Simulation summary

[LAK on r²SCAN geometries] InGaZnO4 quenched into the amorphous state at 3 K ps⁻¹, O atom (bonded to 2 In and 1 Ga; to 1 In, 1 Ga and 1 Zn without the defect; 2.98 Å from the defect) at an O vacancy holding one H (charge +1; as H on metal; the missing O was bonded to 2 In and 1 Zn; nearest metals Zn at 2.1 Å, In at 2.1 Å, In at 2.1 Å, Ga at 3.0 Å and Zn at 3.5 Å) (remark: such values missed their lab check; a learned potential made the glass): C_Q(¹⁷O) = 5.07 MHz